Computed values

r2SCAN predicts that CrRu3Ga2 (P-3m1) has a calculated band gap of 0.00 eV.
r2SCAN predicts that CrGe₄ (P4/mmm) has a calculated band gap of 0.00 eV.
r2SCAN gives GeY₃ (P2₁/m) a calculated band gap of 0.00 eV.
r2SCAN gives Ac₂Co₃O₉ (I23) a calculated band gap of 0.35 eV.